First-principles data

PBE+D3 predicts that the (010) surface of MgZn3S3Se (space group Cm) (5.8 Å film) (remark: doubtful: it includes the strain energy of another functional's geometry) has a surface energy of 0.7 J/m².

r2SCAN+D3(BJ) gives the (010) surface of HfTaNbC3 (space group Imm2) (4.5 Å film) a work function of 3.1 eV.

BLYP gives tetragonal BaCoFeAs$_2$ (space group I$\bar{4}$m2) a density of states within about 0.2 eV of the Fermi level of 0.535 states/eV per atom.

GGA-PBEsol predicts that the (111) surface of Zr (space group Fm-3m) (5.1 Å film) has a mean distance to the nearest neighbour of 2.955 Å, a distance between the film's outermost nuclei of 2.326 Å and a shortest distance between two atoms of 2.955 Å.

r²SCAN predicts that trigonal ordered Ga$_{0.25}$Al$_{0.75}$N (space group P3m1) has a lattice constant a of 3.125 Å and a lattice constant c of 10.07 Å.

PBE+D3(BJ) predicts that a 2D form of orthorhombic Sb$_2$S$_3$ (space group Pnma) (1 ML) has a cleavage energy of 0.6 J/m².

GGA-PBEsol predicts that Se substituting for P in zinc-blende GaP (space group F-43m) (1 in 16) has a substitution energy of 0.8 eV.

PBE+D3(BJ) predicts that In substituting for Sn in TiSnS4 (space group P3m1) (1 in 4) has a lattice constant a of 3.535 Å, a lattice constant c of 11.31 Å, a mean distance from the doped site to its 6 nearest neighbours of 2.580 Å and a change in volume per atom of -1.272 %.

MS2 gives a (11-20) film of TiO (about 8 Å thick, with Sn for the outermost Ti) a work function of 3.8 eV.

rVV10 predicts that gallium incorporated on the tin sublattice (Ga$_\text{Sn}$) in trigonal TiSnSe$_4$ (space group P3m1) (1-in-4 replacement) has a lattice constant a of 3.736 Å, a lattice constant c of 12.15 Å, a mean distance from the doped site to its 6 nearest neighbours of 2.645 Å and a change in volume per atom of -2.924 %.

GGA-PBE predicts that monoclinic SnGeSi$_4$O$_{12}$ (space group C2) (remark: doubtful) has a mean distance from Ge to its 4 nearest neighbours of 1.774 Å.

LDA gives a (10-10) film of Fe2Ni (about 10 Å thick ({211} on the underlying cubic axes)) a density of states within about 0.2 eV of the Fermi level of 1.239 states/eV per atom, a spin polarisation near the Fermi level of -28.81 % and a largest spin moment on one atom of 2.588 μB.

GGA-PBE gives the neutral carbon vacancy (V$_\text{C}$) (next to 4 Mo and 2 W) in tetragonal WMoC (space group I$\bar{4}$m2) (supercell size: 30 atoms) a density of states within about 0.4 eV of the Fermi level of 0.483 states/eV per atom.

SevenNet-0+D3(BJ) (machine-learned potential) predicts that monoclinic ordered BiSbS$_{1.5}$Te$_{1.5}$ (space group Cm) has a volume of 28 Å³ per atom.

GGA-PBE predicts that the (010) surface of Ga5As3Sb2 (space group Cm) (8.4 Å film) has a surface energy of 0.5 J/m².

WC predicts that orthorhombic TiTa$_2$Si$_6$(001) surface (space group C222) (6.6-Å-thick slab) has a density of states within about 0.2 eV of the Fermi level of 0.969 states/eV per atom.